magnesium oxide (space group Fm-3m), under uniaxial strain of +0.75% in the [110] direction / PBE / mean electron mass: 0.34 electron masses
KScHf2Se6 (space group Amm2) / PET-OMat-S (machine-learned potential) (remark: without LO-TO splitting) / top optical phonon: 270 cm⁻¹
Hf2Zr2SnS10 (space group R-3m) / LDA / density of states within about 0.4 eV of the Fermi level: 0.283 states/eV per atom
Ag5CuSn2 (space group Pmm2) / PBEsol / density of states within about 0.2 eV of the Fermi level: 0.292 states/eV per atom
CuAu-I ordered Ga0.5In0.5As (space group P-4m2) / PBEsol / lowest optical phonon at the zone centre (negative if imaginary): 57.61 cm⁻¹
LiNbO3-type zinc metatitanate / PBE / calculated band gap: 2.9 eV [expt.: ZnTiO3 (R-3): band gap 3.06 eV]
Ga5AlP5As (space group Cm), external pressure of 1.5 GPa / LDA / longest distance from As to its first shell of neighbours: 2.421 Å / change in volume: -1.770 %
MoSeTe (space group P3m1), (0001) in-plane biaxial strain of -0.75% / PBE0@PBE / calculated smallest direct gap: 1.866 eV
ordered GaP0.4As0.6 (space group Cm), under uniaxial strain of +4.5% in the [100] direction / PBEsol / lattice constant a: 13.64 Å / lattice constant b: 3.923 Å / lattice constant c: 9.708 Å / density: 4.752 g/cm³ / mean distance to the nearest neighbour: 2.406 Å / shortest distance from P to its first shell of neighbours: 2.375 Å
CoNiIn2 (space group P4/mmm) / PET-OMat-S (machine-learned potential) / volume: 15 Å³ per atom
beta-WB (space group Cmcm) / PBEsol / density of states within about 0.2 eV of the Fermi level: 0.397 states/eV per atom / mean Fermi velocity: 6.658 10⁵ m/s
SnHfO3 (space group R-3), -4.5% biaxial strain in the (0001) plane / rev-vdW-DF2 / strain normal to the (0001) plane: 5.074 %
RbH8GaN4 (space group P4/n) / PBE / calculated band gap: 3.3 eV
In5Al2N7 (space group C2), +1.6% biaxial (001) strain at constant perpendicular cell length / PBEsol / mean electron mass: 0.06 electron masses
ordered Ta0.5Nb0.5 (space group R-3m) / r2SCAN (remark: doubtful: it includes the strain energy of another functional's geometry) / energy of formation: 0.3 eV per atom
PbCl2, sheet, +1% uniaxial strain along a shortest lattice vector, other dimensions held / PET-OMAD-S (machine-learned potential) / energy relative to the unstrained cell: 0.242 meV/atom / uniaxial stress, positive in tension: 0.147 N/m